First-principles data

β-trisilicon tetranitride (P63/m), O_N–P_Si complex, charge +1, spin 1/2, on the N site with 3 Si at a mean 1.73 Å, about Cs symmetry
functional: HSE
remark: this charge is never the stable one
net spin on all the N atoms: 0.44 electrons
net spin on all the O atoms: 0.00 electrons
net spin on all the P atoms: 0.54 electrons
net spin on all the Si atoms: 0.03 electrons